zinc-blende Ge$_{0.5}$Si$_{0.5}$ [F-43m], Mg$_{\mathrm{Ge}}$, ordered model, charge -2
functional: HSE
radial distance R of the 4 nearest Si atoms from Mg: 2.48 angstrom
radial force constant k$_r$ between Mg and each of its 4 nearest Si neighbours: 6.8 eV/Å²